Calculated properties

Crystal & Symmetry & Case & Functional & Calculated Eg [eV] & lab value \\
\hline
rock-salt InP & Fm-3m & +0.5% biaxial strain in the (110) plane & DFT-HSE06 & 0.0 & unstrained InP (F-43m): band gap 1.35 eV (300 K) \\
SrAlSn3 & I4mm & - & DFT-r2SCAN & 0.0 & - \\
rubidium tetrafluoroaluminate (RbAlF4) & P4/mmm, tetragonal & - & DD-PBE0 & 13.1 & - \\
In3GaAlP5 & Cm & - & DFT-PBEsol & 1.1 & - \\
Ga2GeTe & I-42d, tetragonal & +2% biaxial strain in the (001) plane & DFT-HSE06 & 0.8 & - \\
InN4ScY2 & Pmmm, orthorhombic & at 10 GPa & DFT-HSE06 & 1.8 & - \\
N2NbTa & Pmm2, orthorhombic & - & r2SCAN+SOC & 0.0 & - \\
Cu3S4Sb & P-43m, cubic & - & LAK & 0.0 & Cu3S4Sb (famatinite, I-42m): band gap 0.74 eV (298 K) \\
CdMgPt2 & I4/mmm, tetragonal & - & HISS+SOC & 0.0 & - \\
Hg3SSeTe2Zn & Amm2, orthorhombic & - & DFT-HSE06 & 0.3 & - \\
caesium hexabromoniobate(V) (CsNbBr6) & R-3m, rhombohedral & on the lattice of CsNbCl6 & DFT-HSE06 & 2.0 & - \\
ZrNbGaC & P-6m2 & - & HISS & 0.0 & - \\
α-sodium aluminum dioxide & - & - & DFT-HSE06 & 6.9 & - \\
BaSrPb4Te6 & C2/m & -3.6% uniaxial strain along [010], other dimensions held & DFT-PBEsol & 1.1 & - \\
Al3V2 & P-1, triclinic & - & DFT-r2SCAN & 0.0 & - \\
SiSn & P-6m2, hexagonal & at 1 GPa & DFT-HSE06 & 0.7 & - \\